DFT results

amorphous HfO₂ with 6.7 OH groups/nm², surface Hf atom (bonded to 6 O, and to O of the adsorbate; 3.3 Å below the adsorbate-free surface's top heavy atom) beside intact adsorbed tBuOH, coverage = 0.84/nm2 by r2SCAN ΔSCF on r2SCAN+rVV10 geometries (remark: its lab check passed, but had no case like this; one small patch, and a learned potential made the glass; its calibration, in a metal, may not carry over; less sure for a transition metal in a compound) -> core-level Hf 4f7/2 binding energy (from the vacuum level of the adsorbate-free surface, calibrated to one measured line) 20.82 eV